Simulation summary

Heusler Co$_2$MnGa | PBEsol+DMFT | largest long-lived d-shell local moment in the paramagnetic state: 3.266 μB | largest instantaneous d-electron local moment: 3.483 μB